Calculated properties

Crystal & Space group & Case & Theory & Result \\
\hline
ThWN3 & Pnma & (100) surface & r²SCAN & WF 3.41 eV \\
Ba₂Sm₂Mn₄O₁₁ & No. 72 & - & r²SCAN & average volume per atom 12.4 Å³ per atom \\
TaNb2 & I4/mmm & - & r²SCAN & E_f 0.00 eV per atom \\
La₂Er₂In₃Al & No. 42 & - & r²SCAN & calculated density 7.44 g/cm3; N(EF) 0.565 per eV per atom \\
PdTaO3(BO3) & P-3 & - & r²SCAN & E_f -1.99 eV per atom \\
Fe8V7O24 & P1 & - & r²SCAN+U & average volume per atom 10.3 Å³ per atom \\
TaMn & No. 129 & - & r²SCAN & E_f 0.03 eV per atom \\
YIF₈ & No. 4 & - & r²SCAN+rVV10 & E_f -2.80 eV per atom \\
Ba₄ZrN₄ & No. 2 & - & diffusion Monte Carlo on cohesion (with LDA's fixed nodes) & DMC cohesive energy 4.60 eV per atom \\
Bi₂FePdO₆ & No. 2 & - & r²SCAN+U+rVV10 & largest atomic magnetic moment 3.40 μ_B; magnetic polarization J 0.00 T \\
tetragonal Fe₂B(321) surface & - & - & r²SCAN & surface energy σ 2.89 J/m^2 \\
LiFeAlH₆ & No. 146 & - & r²SCAN & net spin moment 0.00 μB/atom \\
MnIrGe & No. 194 & - & r²SCAN+rVV10 & average volume per atom 14.4 Å³ per atom \\
V₃As₂Se₃ & No. 6 & - & r²SCAN+rVV10 & average volume per atom 19.4 Å³ per atom \\
CuCrTiO₄ & No. 4 & - & r²SCAN+U & largest atomic magnetic moment 2.41 μ_B; magnetic polarization J 0.00 T; energy advantage of parallel spin alignment over the best alternative arrangement -11 meV per magnetic atom \\
K₅BaNb₆O₁₈(141) surface & No. 71 & - & r²SCAN & surface energy σ 1.09 J/m^2 \\